Compound	System	Functional	Remark	Result
SiH3CH3(ads) → SiH2CH3(ads) + H(ads) on Si-terminated TaSi2(10-12), CH3O-precovered at 7.9 nm⁻²	cell cross-section 1.53 nm^2	optB88-vdW//rev-vdW-DF2	the same calculation in rev-vdW-DF2 missed its lab check on clean surfaces' barriers; the surface itself rearranges; the layer rearranges into a higher form than its reference, and a lower one may exist; an adsorbed state may be short-lived; the layer rearranges into a lower form than its reference; the layer has a lower arrangement that the search missed; counts from the reactant's rearranged layer; the top may be too high, as its layer is in a higher form than the reactant's; the search may have missed a lower arrangement of the layer; may include a further rebuilding of the surface; the barrier may be far too high, as the top wasn't joined to the reactant; no saddle, as the path falls straight to the products	highest energy on the proposed pathway, referenced to products adsorbed on separate slabs 0.56 eV
*O3 → *O2 + *O on PF3*-precovered Ru(0001), 2.9 PF3* nm⁻²	cell cross-section 1.02 nm^2	rev-vdW-DF2	this method missed its lab check on clean surfaces' barriers; an adsorbed state may be short-lived; no saddle was found on the path	highest energy on the proposed pathway, referenced to products adsorbed on separate slabs 6.48 eV
Cl loss from SiHCl3* to give SiHCl2* and Cl* on the Si-terminated (112) facet of tetragonal-phase MoSi2 already carrying 19.4 Mo adatoms per nm²	cell cross-section 1.24 nm^2	rev-vdW-DF2	this method missed its lab check on clean surfaces' barriers; the surface itself rearranges; the layer rearranges into a lower form than its reference; a pose with a barely broken bond is lower; an adsorbed state may be short-lived; no saddle was found on the path; further bonds break past the saddle	highest energy on the proposed pathway, referenced to products adsorbed on separate slabs 3.72 eV
the reaction Si3H8* → SiH3SiH2* + SiH3* on Si-terminated CoSi2(111) precovered with 6.3 CH2CHCH2 per nm²	1.12 nm² cell	r2SCAN+rVV10//rev-vdW-DF2	the same calculation in rev-vdW-DF2 missed its lab check on clean surfaces' barriers; the surface itself rearranges; the layer rearranges into a higher form than its reference, and a lower one may exist; the search may have missed a lower arrangement of the layer; no saddle, and the path may rise further	highest energy on the proposed pathway, referenced to products adsorbed on separate slabs 1.50 eV
SiH4* → SiH3* + H* on the Ni-terminated (100) surface of δ-Ni2Si (b < a < c setting) with 5.7 CO/nm² preadsorbed	cell cross-section 1.05 nm^2	r2SCAN+rVV10//rev-vdW-DF2	the same calculation in rev-vdW-DF2 missed its lab check on clean surfaces' barriers; the layer rearranges into a higher form than its reference, and a lower one may exist; no saddle was found on the path	highest energy on the proposed pathway, referenced to products adsorbed on separate slabs 0.09 eV; top of the proposed energy profile, with the gas-phase reactant as the zero of energy -1.51 eV; E_max(covered) − E_max(clean) along the proposed path, each referenced to the gas 0.35 eV